Simulation summary

Task: estimate the a dielectric-dependent hybrid+SOC result for PbHfO3/SrZr0.5Hf0.5O3, (001) orientation, at the in-plane lattice constant of SrZr0.5Hf0.5O3.
Answer: barrier height for holes going from PbHfO3 to SrZr0.5Hf0.5O3 1.277 eV, calculated band gap of PbHfO3 3.581 eV and calculated band gap of SrZr0.5Hf0.5O3 6.167 eV

Task: estimate the HSE06+SOC result for In0.3125Ga0.6875As/ZnSe0.75Te0.25 on InP(110).
Answer: barrier height for holes going from In0.3125Ga0.6875As to ZnSe0.75Te0.25 0.597 eV, calculated band gap of In0.3125Ga0.6875As 0.537 eV and calculated band gap of ZnSe0.75Te0.25 1.716 eV

Task: estimate the a dielectric-dependent hybrid+SOC result for Ba0.5Ca0.5TiO3/KTa0.5Sb0.5O3, (001) orientation, at the in-plane lattice constant of Ba0.5Ca0.5TiO3.
Answer: barrier height for holes going from Ba0.5Ca0.5TiO3 to KTa0.5Sb0.5O3 0.906 eV, calculated band gap of Ba0.5Ca0.5TiO3 3.390 eV and calculated band gap of KTa0.5Sb0.5O3 5.479 eV

Q: What does a dielectric-dependent hybrid+SOC give for K0.5Ag0.5NbO3/Ca0.5Pb0.5ZrO3, (001) orientation, at the in-plane lattice constant of K0.5Ag0.5NbO3?
A: The barrier height for holes going from K0.5Ag0.5NbO3 to Ca0.5Pb0.5ZrO3 is -0.732 eV, the calculated band gap of K0.5Ag0.5NbO3 is 2.731 eV and the calculated band gap of Ca0.5Pb0.5ZrO3 is 4.289 eV.

Q: What does HSE06+SOC give for GaN/In0.1875Al0.625Ga0.1875N, (0001) orientation, at the in-plane lattice constant of GaN (remark: this method failed a lab check: barrier for holes)?
A: The barrier height for holes going from GaN to In0.1875Al0.625Ga0.1875N is 0.254 eV.

Q: What does a dielectric-dependent hybrid+SOC give for LaScO3/Ba0.5Pb0.5TiO3, (001) orientation, at the in-plane lattice constant of Ba0.5Pb0.5TiO3?
A: The barrier height for holes going from LaScO3 to Ba0.5Pb0.5TiO3 is -0.783 eV, the calculated band gap of LaScO3 is 6.208 eV and the calculated band gap of Ba0.5Pb0.5TiO3 is 2.553 eV.

Q: What does HSE06+SOC give for GaAs/Zn0.3125Mg0.6875S, (110) orientation, at the in-plane lattice constant of GaAs?
A: The barrier height for holes going from GaAs to Zn0.3125Mg0.6875S is 2.232 eV, the calculated band gap of GaAs is 1.304 eV and the calculated band gap of Zn0.3125Mg0.6875S is 3.848 eV.

Task: estimate the a dielectric-dependent hybrid+SOC result for K0.5Na0.5Ta0.25Nb0.75O3/LaScO3, (001) orientation, at the in-plane lattice constant of Ba0.5Ca0.5SnO3.
Answer: barrier height for holes going from K0.5Na0.5Ta0.25Nb0.75O3 to LaScO3 0.212 eV, calculated band gap of K0.5Na0.5Ta0.25Nb0.75O3 2.987 eV and calculated band gap of LaScO3 6.177 eV

Task: estimate the a dielectric-dependent hybrid+SOC result for SrSn0.25Ti0.75O3/CaTiO3, (001) orientation, at the in-plane lattice constant of SrTiO3.
Answer: barrier height for holes going from SrSn0.25Ti0.75O3 to CaTiO3 -0.087 eV, calculated band gap of SrSn0.25Ti0.75O3 3.813 eV and calculated band gap of CaTiO3 3.834 eV

Q: What does a dielectric-dependent hybrid+SOC give for β-AlIn0.5Ga0.5O3/β-Al0.75Ga1.25O3, (001) orientation, at the in-plane lattice constant of β-Ga2O3 (remark: this method failed a lab check: barrier for holes)?
A: The barrier height for holes going from β-AlIn0.5Ga0.5O3 to β-Al0.75Ga1.25O3 is 0.116 eV.

Task: estimate the a dielectric-dependent hybrid+SOC result for LaAlO3/LaGaO3, (001) orientation, at the in-plane lattice constant of LaGaO3.
Answer: barrier height for holes going from LaAlO3 to LaGaO3 0.178 eV, calculated band gap of LaAlO3 5.358 eV and calculated band gap of LaGaO3 5.822 eV

Task: estimate the HSE06+SOC result for In0.25Al0.75N/In0.375Ga0.625N, (0001) orientation, at the in-plane lattice constant of ZnO (remark: this method failed a lab check: barrier for holes).
Answer: barrier height for holes going from In0.25Al0.75N to In0.375Ga0.625N -0.638 eV